Computed values

According to r2SCAN molecular dynamics, one impact of a neutral 6.8 eV Xe atom on bare Pt(111) surface (θi = 45° from the normal, impact parameters b1 = 1.72 Å and b2 = 1.99 Å (both top-layer Pt), Ts = 0 K) (remark: not checked against measurements; one trajectory, not a mean) has a kinetic energy Ek of Xe after scattering from the surface of 4.58 eV, an E_f/Ei of the scattered Xe of 67.4 %, a polar emission angle of reflected xenon, measured from the target normal of 60 deg and an angle between the incident and final velocities of the scattered Xe of 75 deg.